[DFT-r2SCAN] wurtzite OZn [P6₃mc, #186], Pd atom occupying a Zn lattice site (Pd_Zn): shortest Pd–O bond length, q = +1 = 2.06 Å, displacement of Pd from the lattice site in charge state +1 = 0.03 Å, shortest Pd–O bond length, q = 0 = 2.13 Å, displacement of Pd from the lattice site in charge state 0 = 0.32 Å, shortest Pd–O bond length, q = -1 = 2.06 Å, displacement of Pd from the lattice site in charge state -1 = 0.76 Å
[DFT-HSE06] t-HfO₂, Pd atom occupying a Hf lattice site (Pd_Hf) (remark: this charge state isn't settled): shortest Pd–O bond length, q = +4 = 1.92 Å, displacement of Pd from the lattice site in charge state +4 = 0.34 Å, shortest Pd–O bond length, q = +3 = 1.93 Å, displacement of Pd from the lattice site in charge state +3 = 0.28 Å, shortest Pd–O bond length, q = 0 = 1.97 Å, displacement of Pd from the lattice site in charge state 0 = 0.42 Å
[DFT-r2SCAN] α-Al2O3 [R-3c], Pd on Al's site: shortest Pd–O bond length, q = +1 = 1.98 Å, displacement of Pd from the lattice site in charge state +1 = 0.08 Å, shortest Pd–O bond length, q = 0 = 1.98 Å, displacement of Pd from the lattice site in charge state 0 = 0.02 Å, shortest Pd–O bond length, q = -1 = 2.07 Å, displacement of Pd from the lattice site in charge state -1 = 0.07 Å
[DFT-r2SCAN] low quartz (O₂Si), Pd atom occupying a Si lattice site (Pd_Si): shortest Pd–O bond length, q = +2 = 1.84 Å, displacement of Pd from the lattice site in charge state +2 = 0.13 Å, shortest Pd–O bond length, q = 0 = 1.89 Å, displacement of Pd from the lattice site in charge state 0 = 0.25 Å, shortest Pd–O bond length, q = -1 = 1.94 Å, displacement of Pd from the lattice site in charge state -1 = 0.58 Å